Relaxed structures from a DFT study of Cd on Ga's site at the perfect basal screw dislocation in GaN (P63mc)

They can include metastable forms and reference structures, such as a clean host or a free molecule. Learned potentials proposed many of the starting structures, and made any amorphous part.

The defect in the dipole's cell (CdGa287N288, net moment 1 μB), relaxed in r2SCAN:
576
Lattice="16.6421 -15.5336 1.5917 16.5744 15.5336 -1.592 0 0 12.7345" pbc="T T T"
N 23.256 7.475 -0.674
Ga 10.365 8.08 -0.625
N 12.206 7.449 -0.472
Ga 21.425 8.105 -0.509
N 21.431 10.056 -0.493
Ga 12.208 10.668 -0.489
N 21.427 4.872 -0.389
Ga 12.221 5.498 -0.413
N 17.737 7.459 -0.403
Ga 15.897 8.092 -0.396
N 15.899 10.042 -0.402
Ga 17.737 10.681 -0.397
N 15.905 4.865 -0.307
Ga 17.74 5.509 -0.314
N 17.733 12.632 -0.326
Ga 15.894 13.266 -0.303
N 23.056 2.143 -0.159
N 12.205 2.263 -0.178
Ga 21.343 2.921 -0.161
N 17.722 2.274 -0.12
Ga 15.891 2.915 -0.136
N 15.927 -0.318 0.144
Ga 17.756 0.326 0.126
N 21.409 -0.362 0.237
Ga 12.24 0.318 0.184
N 3.86 2.274 0.203
Ga 29.745 2.914 0.172
N 17.768 -2.906 0.33
Ga 15.929 -2.268 0.303
N 25.97 2.255 0.283
N 12.247 -2.915 0.39
Ga 21.444 -2.296 0.434
N 10.429 -0.323 0.379
Ga 23.219 0.292 0.364
Ga 10.413 -2.267 0.531
N 23.292 -2.901 0.641
Ga 7.611 2.902 0.56
N 7.614 4.851 0.61
Ga 26.042 5.486 0.605
N 10.406 -5.491 0.651
Ga 23.306 -4.856 0.661
N 27.011 -5.503 0.94
Ga 6.7 -4.848 0.936
Ga 24.201 8.096 0.886
N 6.69 -2.891 0.963
N 24.214 4.846 0.988
Ga 9.444 5.487 0.966
N 9.431 7.44 0.953
Ga 27.014 -2.27 1.057
Ga 24.17 2.895 1.141
N 20.496 7.465 1.097
Ga 13.134 8.086 1.126
N 13.137 10.035 1.108
Ga 20.502 10.684 1.115
N 28.849 -2.917 1.197
Ga 4.854 -2.269 1.173
N 27.024 -0.321 1.205
N 9.393 2.248 1.246
N 13.147 4.859 1.203
Ga 20.497 5.516 1.201
N 14.974 7.453 1.196
Ga 18.658 8.097 1.183
N 18.662 10.048 1.187
Ga 14.974 10.675 1.19
Ga 6.645 0.35 1.315
N 18.659 4.873 1.286
Ga 14.982 5.503 1.271
N 14.973 12.625 1.273
Ga 18.658 13.269 1.274
N 4.838 -0.318 1.387
N 32.535 -0.318 1.445
Ga 28.841 0.316 1.395
Ga 13.135 2.912 1.404
Ga 1.147 0.328 1.473
N 14.967 2.271 1.472
N 20.417 2.264 1.454
Ga 18.615 2.922 1.468
N 15.001 -13.264 1.708
Ga 18.68 -12.613 1.743
Ga 14.999 0.322 1.719
N 28.802 2.263 1.745
N 13.175 -0.322 1.792
N 18.667 -0.324 1.751
Ga 20.49 0.326 1.775
Ga 4.796 2.925 1.835
N 18.698 -10.663 1.905
Ga 15.015 -10.03 1.908
N 15.008 -2.909 1.91
Ga 18.685 -2.272 1.919
Ga 26.975 2.913 1.896
N 13.18 -10.674 1.967
Ga 20.535 -10.023 1.995
N 15.009 -8.081 1.986
Ga 18.693 -7.442 2.006
N 18.694 -5.493 2.001
Ga 15.009 -4.858 1.992
N 20.52 -2.916 2.03
Ga 13.17 -2.271 1.956
Ga 9.445 0.319 1.961
N 6.59 2.242 2.022
N 20.533 -8.075 2.095
Ga 13.169 -7.446 2.051
N 13.172 -5.497 2.071
Ga 20.534 -4.864 2.08
N 24.28 -0.328 2.057
N 9.461 -8.092 2.22
N 9.463 -2.901 2.164
Ga 24.243 -2.27 2.247
N 26.995 4.853 2.155
Ga 6.664 5.486 2.192
Ga 24.236 -7.453 2.303
N 24.241 -5.498 2.274
Ga 9.473 -4.851 2.255
N 7.635 -5.484 2.51
Ga 26.079 -4.862 2.519
Ga 7.64 -2.255 2.544
N 23.266 7.447 2.499
N 26.07 -2.912 2.609
N 10.389 4.849 2.599
Ga 23.268 5.494 2.59
Ga 10.366 8.079 2.558
N 12.207 7.449 2.711
Ga 21.43 8.096 2.672
N 21.435 10.048 2.689
Ga 12.21 10.667 2.694
N 3.921 -2.898 2.765
Ga 29.776 -2.272 2.814
N 7.687 -0.311 2.756
Ga 26.047 0.319 2.807
N 23.181 2.234 2.842
Ga 10.379 2.906 2.836
N 21.428 4.873 2.79
Ga 12.22 5.498 2.77
N 17.736 7.46 2.782
Ga 15.896 8.092 2.788
N 15.899 10.042 2.781
Ga 17.738 10.681 2.787
N 15.902 4.865 2.878
Ga 17.738 5.511 2.872
N 17.734 12.632 2.858
Ga 15.896 13.266 2.879
N 2.078 -0.315 3.039
N 29.781 -0.322 2.97
Ga 3.902 0.339 3.026
N 12.205 2.263 3.007
Ga 21.386 2.92 2.98
Ga 31.607 0.322 3.052
N 17.706 2.273 3.08
Ga 15.881 2.916 3.055
N 17.757 -13.259 3.312
Ga 15.927 -12.618 3.315
N 15.92 -0.32 3.332
Ga 17.747 0.326 3.316
Ga 29.742 2.914 3.347
N 21.438 -0.327 3.413
Ga 12.24 0.318 3.369
N 3.862 2.275 3.386
N 15.938 -10.669 3.486
Ga 17.774 -10.026 3.502
N 17.764 -2.906 3.519
Ga 15.926 -2.269 3.489
Ga 23.248 0.341 3.507
N 25.995 2.254 3.489
N 21.464 -10.658 3.588
Ga 12.251 -10.032 3.582
N 12.24 -8.082 3.649
N 17.771 -8.077 3.591
Ga 15.931 -7.442 3.579
N 15.932 -5.493 3.586
Ga 17.77 -4.856 3.585
N 12.246 -2.916 3.574
Ga 21.457 -2.277 3.616
N 10.429 -0.322 3.563
Ga 21.465 -7.447 3.703
N 21.468 -5.495 3.687
Ga 12.244 -4.864 3.668
Ga 10.413 -2.266 3.715
Ga 7.61 2.902 3.744
Ga 10.398 -7.45 3.798
N 10.405 -5.498 3.831
Ga 23.307 -4.856 3.845
N 23.294 -2.902 3.826
N 7.614 4.851 3.794
Ga 26.052 5.496 3.794
N 23.302 -8.094 3.873
N 27.013 -5.503 4.123
Ga 6.7 -4.843 4.121
N 6.689 -2.889 4.147
N 9.431 7.44 4.136
Ga 24.202 8.091 4.065
Ga 27.019 -2.272 4.238
N 24.226 4.859 4.171
Ga 9.444 5.487 4.15
Ga 24.221 2.91 4.263
N 20.499 7.463 4.279
Ga 13.134 8.085 4.31
N 13.138 10.033 4.291
Ga 20.504 10.682 4.297
N 28.853 -2.919 4.38
Ga 4.853 -2.268 4.357
N 27.036 -0.325 4.382
N 9.393 2.249 4.43
N 13.147 4.859 4.387
Ga 20.501 5.514 4.382
N 14.974 7.453 4.381
Ga 18.66 8.097 4.366
N 18.663 10.047 4.37
Ga 14.976 10.674 4.374
Ga 6.645 0.35 4.498
N 18.664 4.872 4.468
Ga 14.982 5.503 4.456
N 14.976 12.624 4.456
Ga 18.657 13.268 4.458
N 4.837 -0.317 4.571
N 32.538 -0.318 4.625
Ga 28.85 0.316 4.577
N 20.461 2.272 4.612
Ga 13.133 2.912 4.591
Ga 18.641 2.921 4.641
Ga 1.15 0.328 4.655
N 14.965 2.271 4.662
N 15.001 -13.263 4.888
Ga 18.682 -12.612 4.925
N 18.682 -0.318 4.931
Ga 14.997 0.322 4.906
N 28.82 2.262 4.928
N 13.173 -0.322 4.977
Ga 20.506 0.335 4.955
Ga 4.795 2.925 5.019
N 13.181 -10.673 5.149
N 18.699 -10.662 5.087
Ga 15.016 -10.029 5.09
N 15.007 -2.908 5.096
Ga 13.169 -2.271 5.14
Ga 18.69 -2.268 5.101
Ga 9.445 0.321 5.145
Ga 26.998 2.915 5.077
Ga 20.535 -10.023 5.178
N 15.008 -8.08 5.169
Ga 13.168 -7.444 5.234
Ga 18.695 -7.44 5.19
N 18.697 -5.49 5.185
Ga 15.009 -4.858 5.176
N 20.528 -2.905 5.209
N 24.292 -0.316 5.225
N 6.59 2.242 5.206
N 20.534 -8.075 5.279
N 13.172 -5.496 5.254
Ga 20.537 -4.857 5.261
N 9.463 -2.903 5.347
N 27.004 4.856 5.339
N 9.465 -8.086 5.406
Ga 9.472 -4.854 5.436
Ga 24.247 -2.262 5.424
Ga 6.663 5.487 5.375
Ga 24.236 -7.454 5.486
N 24.242 -5.5 5.457
N 7.634 -5.488 5.69
Ga 26.08 -4.863 5.701
Ga 7.64 -2.253 5.728
N 23.268 7.452 5.678
Ga 10.366 8.079 5.742
N 26.071 -2.913 5.788
N 10.389 4.85 5.783
Ga 23.275 5.5 5.771
N 3.921 -2.899 5.948
N 7.687 -0.31 5.94
N 12.207 7.449 5.895
Ga 21.431 8.096 5.855
N 21.435 10.049 5.873
Ga 12.212 10.664 5.878
Ga 29.781 -2.275 5.996
Ga 26.061 0.32 5.98
N 23.205 2.242 5.962
Ga 10.377 2.907 6.021
N 21.434 4.879 5.972
Ga 12.22 5.499 5.955
N 17.737 7.459 5.965
Ga 15.897 8.091 5.972
N 15.899 10.041 5.965
Ga 17.738 10.681 5.97
N 17.734 12.632 6.042
Ga 21.412 2.929 6.149
N 15.907 4.864 6.062
Ga 17.742 5.509 6.054
Ga 15.895 13.265 6.064
N 2.076 -0.315 6.224
N 29.791 -0.326 6.15
Ga 3.901 0.34 6.211
Ga 31.614 0.321 6.234
N 12.203 2.263 6.192
Ga 15.894 2.915 6.236
N 17.728 2.275 6.258
N 17.761 -13.259 6.493
Ga 15.932 -12.617 6.493
N 15.928 -0.317 6.514
Ga 17.758 0.327 6.498
Ga 29.766 2.918 6.521
N 21.452 -0.32 6.594
Ga 12.239 0.318 6.553
N 3.861 2.275 6.57
N 15.941 -10.668 6.667
Ga 17.776 -10.025 6.685
N 17.768 -2.903 6.701
Ga 15.929 -2.267 6.672
N 10.429 -0.322 6.746
Ga 23.262 0.348 6.677
N 26.018 2.253 6.657
N 21.464 -10.658 6.772
Ga 12.258 -10.028 6.766
N 12.242 -8.078 6.833
N 17.772 -8.075 6.774
Ga 15.932 -7.441 6.761
N 15.934 -5.491 6.769
Ga 17.773 -4.853 6.768
N 12.246 -2.915 6.758
Ga 21.464 -2.273 6.798
Ga 21.465 -7.445 6.886
N 21.469 -5.492 6.868
Ga 12.245 -4.862 6.852
Ga 10.413 -2.266 6.898
Ga 7.61 2.902 6.927
Ga 10.401 -7.444 6.983
N 10.405 -5.493 7.014
Ga 23.308 -4.856 7.026
N 23.299 -2.902 7.003
N 7.614 4.852 6.978
Ga 26.059 5.503 6.977
N 23.302 -8.093 7.057
Ga 24.204 8.101 7.245
N 27.014 -5.503 7.306
Ga 6.7 -4.842 7.303
N 6.689 -2.888 7.329
N 24.231 4.866 7.346
Ga 9.444 5.488 7.334
N 9.431 7.44 7.32
Ga 27.026 -2.28 7.416
Ga 24.255 2.922 7.397
Ga 4.853 -2.268 7.54
N 27.054 -0.338 7.548
N 20.498 7.465 7.461
Ga 13.135 8.084 7.494
Ga 18.66 8.097 7.548
N 13.138 10.032 7.476
Ga 20.503 10.684 7.48
N 28.858 -2.923 7.562
N 9.392 2.249 7.614
N 13.149 4.859 7.571
Ga 14.984 5.503 7.639
Ga 20.505 5.517 7.565
N 14.975 7.453 7.564
N 18.663 10.047 7.554
Ga 14.975 10.674 7.558
N 14.974 12.624 7.641
Ga 18.657 13.269 7.642
Ga 6.644 0.351 7.683
N 18.669 4.872 7.652
N 4.837 -0.317 7.754
N 32.536 -0.318 7.813
Ga 1.148 0.328 7.841
Ga 28.862 0.314 7.754
N 14.97 2.271 7.841
N 20.488 2.277 7.789
Ga 13.136 2.912 7.773
Ga 18.653 2.924 7.825
N 15.017 -13.264 8.069
Ga 18.681 -12.612 8.109
N 18.693 -0.314 8.113
Ga 15 0.323 8.088
Ga 20.52 0.337 8.14
N 28.855 2.26 8.096
N 13.176 -0.321 8.159
Ga 4.794 2.925 8.203
Ga 27.04 2.914 8.228
N 13.188 -10.67 8.331
N 18.698 -10.662 8.271
Ga 15.02 -10.027 8.274
N 15.009 -2.907 8.278
Ga 13.171 -2.27 8.323
Ga 18.694 -2.266 8.284
Ga 9.445 0.32 8.329
Ga 20.535 -10.023 8.362
N 15.012 -8.078 8.352
Ga 13.172 -7.443 8.417
Ga 18.695 -7.439 8.373
N 13.173 -5.495 8.437
N 18.698 -5.488 8.368
Ga 15.01 -4.856 8.359
Ga 20.539 -4.856 8.444
N 20.532 -2.902 8.39
N 24.309 -0.335 8.403
N 6.589 2.242 8.39
N 20.534 -8.075 8.462
N 9.464 -2.899 8.53
N 27.008 4.857 8.519
N 9.467 -8.079 8.589
N 24.243 -5.497 8.64
Ga 9.474 -4.848 8.619
Ga 24.253 -2.275 8.603
Ga 6.663 5.486 8.559
Ga 24.236 -7.453 8.67
N 23.262 7.476 8.848
N 7.637 -5.48 8.871
Ga 26.082 -4.865 8.885
Ga 7.64 -2.254 8.912
Ga 10.365 8.079 8.926
N 26.078 -2.915 8.971
N 23.196 2.187 9.024
N 10.389 4.85 8.966
Ga 23.279 5.521 8.951
Ga 21.429 8.104 9.036
N 3.92 -2.898 9.131
N 7.686 -0.31 9.124
Ga 26.089 0.289 9.14
Ga 12.221 5.498 9.138
N 12.207 7.449 9.079
N 17.738 7.459 9.148
N 15.899 10.041 9.149
N 21.432 10.055 9.057
Ga 12.21 10.664 9.062
Ga 29.777 -2.276 9.182
Ga 10.378 2.907 9.204
N 15.908 4.865 9.245
N 21.436 4.885 9.157
Ga 17.743 5.51 9.238
Ga 15.898 8.091 9.155
Ga 17.738 10.681 9.154
N 17.733 12.632 9.225
Ga 15.894 13.265 9.248
N 29.781 -0.326 9.341
Ga 21.421 2.947 9.342
N 2.076 -0.315 9.409
Ga 3.901 0.34 9.395
Ga 31.608 0.32 9.422
N 12.204 2.263 9.373
N 17.729 2.275 9.433
Ga 15.896 2.915 9.417
N 17.761 -13.26 9.679
Ga 15.931 -12.619 9.681
N 15.931 -0.317 9.696
Ga 12.24 0.318 9.736
Ga 17.76 0.327 9.679
Ga 29.755 2.911 9.714
N 21.461 -0.318 9.778
N 26.147 2.173 9.766
N 3.86 2.275 9.754
N 15.94 -10.669 9.853
Ga 12.26 -10.027 9.949
Ga 17.775 -10.026 9.869
Ga 15.932 -7.441 9.946
N 12.247 -2.913 9.941
N 17.769 -2.903 9.882
Ga 15.93 -2.267 9.854
N 10.429 -0.322 9.93
Ga 23.285 0.314 9.865
N 21.463 -10.658 9.955
N 12.246 -8.077 10.015
N 17.772 -8.077 9.957
N 15.934 -5.491 9.953
N 21.47 -5.495 10.05
Ga 12.246 -4.86 10.035
Ga 17.772 -4.854 9.951
Ga 21.464 -2.276 9.982
Ga 21.465 -7.447 10.068
Ga 10.413 -2.267 10.083
Ga 7.61 2.902 10.111
N 23.302 -8.094 10.24
Ga 10.406 -7.436 10.165
N 10.407 -5.486 10.196
Ga 23.309 -4.855 10.211
N 23.301 -2.899 10.188
N 7.614 4.851 10.161
Ga 26.049 5.517 10.154
Ga 24.202 8.079 10.432
N 27.012 -5.503 10.492
Ga 6.701 -4.846 10.489
N 6.69 -2.89 10.514
N 24.221 5.017 10.524
Ga 9.444 5.487 10.517
N 9.431 7.44 10.504
Ga 27.018 -2.283 10.61
N 20.5 7.466 10.646
N 28.853 -2.922 10.749
Ga 4.854 -2.269 10.723
N 14.975 7.453 10.747
Ga 13.135 8.085 10.678
Ga 18.661 8.097 10.732
N 13.137 10.034 10.661
N 18.662 10.048 10.737
Ga 14.974 10.675 10.742
Ga 20.502 10.686 10.665
N 27.03 -0.341 10.763
N 9.393 2.249 10.797
N 13.148 4.859 10.753
N 18.667 4.872 10.835
Ga 14.983 5.503 10.822
Ga 20.505 5.517 10.753
N 14.972 12.624 10.825
Ga 18.657 13.27 10.825
N 4.838 -0.318 10.938
Ga 6.645 0.35 10.866
Ga 28.842 0.307 10.947
Cd 24.265 2.845 10.859
N 32.534 -0.319 10.998
Ga 1.147 0.328 11.025
N 14.969 2.271 11.021
N 20.482 2.276 10.968
Ga 13.136 2.912 10.955
Ga 18.652 2.921 11.003
N 15.009 -13.265 11.259
Ga 18.68 -12.613 11.295
N 13.176 -0.321 11.342
N 18.689 -0.316 11.294
Ga 15.001 0.322 11.269
Ga 20.52 0.333 11.325
N 28.824 2.256 11.296
Ga 4.795 2.925 11.386
Ga 27.009 2.911 11.438
N 13.184 -10.675 11.517
N 18.698 -10.662 11.455
Ga 15.018 -10.03 11.459
Ga 20.535 -10.023 11.546
N 15.01 -8.08 11.537
Ga 15.01 -4.857 11.543
N 15.009 -2.908 11.461
Ga 13.171 -2.27 11.507
Ga 18.693 -2.268 11.466
Ga 9.445 0.32 11.513
N 20.534 -8.075 11.645
Ga 13.17 -7.444 11.602
Ga 18.694 -7.442 11.557
N 13.172 -5.496 11.622
N 18.695 -5.493 11.551
Ga 20.536 -4.864 11.625
N 20.526 -2.915 11.566
N 24.268 -0.312 11.613
N 6.59 2.242 11.574
N 9.463 -2.904 11.715
N 26.998 4.847 11.7
Ga 6.663 5.486 11.743
N 9.48 -8.061 11.768
N 24.24 -5.499 11.825
Ga 9.471 -4.856 11.805
Ga 24.241 -2.265 11.795
Ga 24.235 -7.454 11.854
N 7.634 -5.49 12.058
Ga 26.078 -4.863 12.071
Ga 7.64 -2.256 12.096
N 10.389 4.85 12.15
Ga 23.266 5.519 12.134
N 26.065 -2.913 12.162
N 3.92 -2.896 12.315
N 7.687 -0.311 12.307
Ga 29.776 -2.274 12.367
Ga 26.04 0.314 12.356
Ga 10.379 2.906 12.387
N 29.779 -0.324 12.526
N 2.076 -0.314 12.591
Ga 3.901 0.339 12.578
Ga 31.605 0.32 12.605
N 17.758 -13.259 12.864
Ga 15.928 -12.619 12.868
N 15.939 -10.67 13.038
N 21.464 -10.658 13.139
Ga 12.255 -10.031 13.132
Ga 17.774 -10.027 13.053
N 17.771 -8.078 13.141
Ga 15.931 -7.443 13.129
N 15.933 -5.493 13.136
Ga 17.772 -4.856 13.134
N 12.242 -8.082 13.201
N 21.467 -5.494 13.236
Ga 12.245 -4.861 13.22
Ga 21.464 -7.446 13.253
N 23.302 -8.094 13.424
Ga 10.402 -7.442 13.353
